First-principles data

NiBaOSe (space group No. 63), under uniaxial strain of -0.5% in the [100] direction | DFT (PBE) | density of states within about 0.2 eV of the Fermi level: 0.715 states/eV per atom | energy relative to the unstrained cell: 0.195 meV/atom | uniaxial stress, positive in tension: -0.356 GPa
TaBiSr2O6 (space group No. 123) | revPBE | density of states within about 0.2 eV of the Fermi level: 0.090 states/eV per atom
Ru2IrCuAl4 (space group Pmmm) | DFT (PBE) | density of states within about 0.2 eV of the Fermi level: 0.291 states/eV per atom
Ag | DFT-LDA | density of states within about 0.2 eV of the Fermi level: 0.271 states/eV per atom | mean Fermi velocity: 13.98 10⁵ m/s